Simulation summary

Task: estimate the r2SCAN result for Al2MgTi [P4/mmm].
Answer: resistivity–mean free path product along the worst axis 35.2 ×10⁻¹⁶ Ω m²

Q: What does r2SCAN give for LaNi2Zn4 [P42/mnm]?
A: The resistivity–mean free path product along the worst axis is 17.1 ×10⁻¹⁶ Ω m².

Q: What does r2SCAN give for CuV2Zn [Pmma]?
A: The resistivity–mean free path product along the worst axis is 15.6 ×10⁻¹⁶ Ω m².

Q: What does r2SCAN give for In5Mg4Sn2 [P2/m]?
A: The resistivity–mean free path product along the worst axis is 14.2 ×10⁻¹⁶ Ω m².

Q: What does r2SCAN give for Ga4InSr2Zn3 [P-4m2]?
A: The resistivity–mean free path product along the worst axis is 21.3 ×10⁻¹⁶ Ω m².

Task: estimate the r2SCAN result for Ge2Pt6Si [P-62m].
Answer: resistivity–mean free path product along the worst axis 25.0 ×10⁻¹⁶ Ω m²

Task: estimate the r2SCAN result for Ag3Cl2F3 [Cm].
Answer: resistivity–mean free path product along the worst axis 257 ×10⁻¹⁶ Ω m² and spin polarization of the current 10 %

Q: What does r²SCAN+rVV10 give for CaLa3Se8Y3 [R-3m]?
A: The resistivity–mean free path product along the worst axis is 26.3 ×10⁻¹⁶ Ω m².

Task: estimate the r2SCAN result for PtAg3Au4 [I4/mmm].
Answer: resistivity–mean free path product along the worst axis 11.7 ×10⁻¹⁶ Ω m²

Task: estimate the r2SCAN result for N4OSc5 [Immm].
Answer: resistivity–mean free path product along the worst axis 27.6 ×10⁻¹⁶ Ω m²

Task: estimate the r²SCAN+rVV10 result for Y8Sb3AsTe4 [R-3m].
Answer: resistivity–mean free path product along the worst axis 25.6 ×10⁻¹⁶ Ω m²

Q: What does r2SCAN give for Ba2Pd6AuBi [R-3]?
A: The resistivity–mean free path product along the worst axis is 91.2 ×10⁻¹⁶ Ω m².

Task: estimate the r2SCAN result for Al9Pd3Sc2 [C2/c].
Answer: resistivity–mean free path product along the worst axis 53.0 ×10⁻¹⁶ Ω m² and spin polarization of the current 42 %

Q: What does r2SCAN give for CuGaPd4 [Cmmm]?
A: The resistivity–mean free path product along the worst axis is 15.1 ×10⁻¹⁶ Ω m².

Q: What does r2SCAN give for La4CoAg3 [P4/mmm]?
A: The resistivity–mean free path product along the worst axis is 25.7 ×10⁻¹⁶ Ω m².

Q: What does r2SCAN give for GeSc8Se3Te4 [R-3m]?
A: The resistivity–mean free path product along the worst axis is 40.9 ×10⁻¹⁶ Ω m².

Task: estimate the r2SCAN result for NiPa2Si3 [Pmm2].
Answer: resistivity–mean free path product along the worst axis 26.0 ×10⁻¹⁶ Ω m²

Task: estimate the r2SCAN result for Ag4La3Mg [P4/mmm].
Answer: resistivity–mean free path product along the worst axis 17.2 ×10⁻¹⁶ Ω m²

Task: estimate the r2SCAN result for LaPPt [P63/mmc].
Answer: resistivity–mean free path product along the worst axis 70.6 ×10⁻¹⁶ Ω m²

Q: What does r2SCAN give for AlTh [Cmcm]?
A: The resistivity–mean free path product along the worst axis is 44.8 ×10⁻¹⁶ Ω m².

Q: What does r2SCAN give for BaZn2GaAl [I4mm]?
A: The resistivity–mean free path product along the worst axis is 14.4 ×10⁻¹⁶ Ω m².

Q: What does r2SCAN give for Fe3In2S2 [R-3m]?
A: The resistivity–mean free path product along the worst axis is 36.0 ×10⁻¹⁶ Ω m² and the spin polarization of the current is 52 %.

Task: estimate the r2SCAN result for Ti3CN2 [Immm].
Answer: resistivity–mean free path product along the worst axis 10.2 ×10⁻¹⁶ Ω m²

Q: What does r2SCAN give for AgAu5 [Cmmm]?
A: The resistivity–mean free path product along the worst axis is 9.93 ×10⁻¹⁶ Ω m².

Task: estimate the r2SCAN result for Cu4Sc5Zr [P4/mmm].
Answer: resistivity–mean free path product along the worst axis 27.8 ×10⁻¹⁶ Ω m²

Q: What does r2SCAN give for CoFe2 [Cmmm]?
A: The resistivity–mean free path product along the worst axis is 10.6 ×10⁻¹⁶ Ω m² and the spin polarization of the current is 66 %.

Task: estimate the r2SCAN result for Cr2Hf4In5 [P2/m].
Answer: resistivity–mean free path product along the worst axis 59.5 ×10⁻¹⁶ Ω m² and spin polarization of the current -13 %

Q: What does r2SCAN give for Ga2LaZn6 [P4/mmm]?
A: The resistivity–mean free path product along the worst axis is 16.2 ×10⁻¹⁶ Ω m².

Task: estimate the r2SCAN result for Zr6PtBi2 [P-62m].
Answer: resistivity–mean free path product along the worst axis 59.5 ×10⁻¹⁶ Ω m²

Task: estimate the r2SCAN result for CuPd2Y2 [Immm].
Answer: resistivity–mean free path product along the worst axis 25.8 ×10⁻¹⁶ Ω m²

Q: What does r2SCAN give for FeGaIr [P-62m]?
A: The resistivity–mean free path product along the worst axis is 22.1 ×10⁻¹⁶ Ω m² and the spin polarization of the current is 61 %.

Q: What does r2SCAN give for AcIn2Mg2 [I4/mmm]?
A: The resistivity–mean free path product along the worst axis is 32.6 ×10⁻¹⁶ Ω m².